Simulation summary

At the MPB, on r²SCAN with the gap of HSE06 level, triclinic Nb₂LaSrO₃N₃ (P1, no. 1) shows a min. pitch of two adjacent waveguides operating at 633 nm of 592 nm. At the MPB, on r²SCAN with the gap of HSE06 level, monoclinic ordered Mg₀.₅Zn₀.₅AlSbTe (P2₁, no. 4) shows a min. pitch of two adjacent waveguides operating at 633 nm of 516 nm.